1. SiH3Cl* on iPr-DAD-precovered Si-terminated CoSi2(111) (0.7 iPr-DAD per nm²), 1.49 nm² cell, iPr-dad: 1,4-diisopropyl-1,4-diazabutadiene: rev-vdW-DF2 (remark: this method missed its lab check on clean surfaces) Ead (negative = bound) -0.39 eV
2. NiCp(NO) adsorbed on Si-terminated NiSi2(111) precovered with 2.6 N(CH3)2 per nm², surface cell area 1.15 nm²: RPBE//rev-vdW-DF2 (remark: the same calculation in rev-vdW-DF2 missed its lab check on clean surfaces) Ead (negative = bound) 0.64 eV, change in adsorbate binding energy from the clean surface (positive = weakened, negative = strengthened) 0.84 eV
3. CH3CH2OH adsorbate on Ir(111) precovered with acetylacetonate (acac) at an areal density of 3.1 nm⁻², 1.61 nm² cell, acac: acetylacetonate: optB88-vdW//rev-vdW-DF2 (remark: the same calculation in rev-vdW-DF2 missed its lab check on clean surfaces; the layer has a lower arrangement that the search missed; the search may have missed a lower arrangement of the layer) Ead (negative = bound) -0.48 eV
4. HBr on clean Si(111)-(2×2) with adatoms and rest atoms, molecularly adsorbed at 0.65 per nm²: RPBE-D3//r²SCAN+rVV10 (remark: the same calculation in r2SCAN+rVV10 missed its lab check; at best metastable, as a reacted form is lower in r2SCAN+rVV10) energy of adsorption, negative when adsorption is favorable -0.38 eV
5. Ti(CH3)2Cp2 adsorbed on Si-terminated C54-TiSi2(111) precovered with 3.9 N(CH3)2 per nm², 1.82 nm² cell: r²SCAN+rVV10//rev-vdW-DF2 (remark: the same calculation in rev-vdW-DF2 missed its lab check on clean surfaces; the search may have missed a lower arrangement of the layer) Ead (negative = bound) -0.61 eV, change in adsorbate binding energy from the clean surface (positive = weakened, negative = strengthened) 0.09 eV
6. MoCl5 adsorbed on 4H-SiC(0001), with one H on each top Si atom, coverage 1.02 per nm², intact: HSE06-D3//r²SCAN+rVV10 (remark: not checked against measurements; the gap nearly closes, so it's sensitive to the cell and method) energy of adsorption, negative when adsorption is favorable -0.57 eV
7. atomic N adsorbed on hydroxylated α-Al2O3(1-102), with 4.1 terminal OH and 4.1 bridging OH per nm², at an adsorbate coverage of 0.82 per square nanometre: RPBE-D3//r²SCAN+rVV10 (remark: not checked against measurements; at best metastable, as a reacted form is lower in r2SCAN+rVV10; a bond of the surface opens) energy of adsorption, negative when adsorption is favorable -1.33 eV, ΔE_ads relative to ½ N2(g) 3.73 eV
8. hexafluoroacetylacetone (enol form) adsorbed on clean GaN(10-10), molecularly adsorbed at 1.01 per nm²: ωB97M-V//r²SCAN+rVV10 (remark: not checked against measurements; at best metastable, as a reacted form is lower in r2SCAN+rVV10) energy of adsorption, negative when adsorption is favorable -2.95 eV
9. EtOH adsorbed on diamond(111), with one H on each top C atom, coverage 1.14 per nm², intact: ωB97M-V//r²SCAN+rVV10 (remark: not checked against measurements) energy of adsorption, negative when adsorption is favorable -0.28 eV
10. AlH2Br on the Al-terminated (110) surface of D0₂₃ ZrAl3: rev-vdW-DF2 (remark: this method missed its lab check) Ead (negative = bound) -2.21 eV, formation energy relative to Al(s), HBr(g) and H2(g) -2.38 eV
11. Pt(CH3)2(CO)2 adsorbed on Si-terminated PtSi(011) (axes b < a < c) precovered with 3.8 CH3 per nm², surface cell area 1.58 nm²: r²SCAN+rVV10//rev-vdW-DF2 (remark: the same calculation in rev-vdW-DF2 missed its lab check on clean surfaces) Ead (negative = bound) -1.54 eV
12. Si2H6 adsorbed on Ru(0001) precovered with 3.1 Me-amd per nm², 1.59 nm² cell, Me-amd: N,N'-dimethylacetamidinate: r²SCAN+rVV10//rev-vdW-DF2 (remark: the same calculation in rev-vdW-DF2 missed its lab check on clean surfaces; an adsorbed state may be short-lived; only a state on top of the layer, and a chemisorbed one may have been missed; it may split as it lands) Ead (negative = bound) -0.37 eV
13. adsorbed CH3NC(CH3)NCH2 on Al/Ru-terminated RuAl(110): RPBE//rev-vdW-DF2 (remark: the same calculation in rev-vdW-DF2 missed its lab check) Ead (negative = bound) -1.55 eV, formation energy relative to CH4(g), NH3(g) and H2(g) 5.24 eV
14. NO on the Rh(111) surface at a hexafluoroacetylacetonate precoverage of 1.3 nm⁻², 1.57 nm² cell, hfac: hexafluoroacetylacetonate: RPBE//rev-vdW-DF2 (remark: the same calculation in rev-vdW-DF2 missed its lab check on clean surfaces) Ead (negative = bound) -1.91 eV
15. ZnEt2 adsorbed on bare Cu(110), coverage 0.93 per nm², intact: rev-vdW-DF2 (remark: the same calculation in r2SCAN+rVV10 missed its lab check) energy of adsorption, negative when adsorption is favorable -1.43 eV
16. HBr-adsorbed hydroxylated m-ZrO2 (001) surface, 7.5 bridging OH groups/nm², molecularly adsorbed at 0.93 per nm²: ωB97M-V//r²SCAN+rVV10 (remark: not checked against measurements; at best metastable, as a reacted form is lower in r2SCAN+rVV10) energy of adsorption, negative when adsorption is favorable -0.34 eV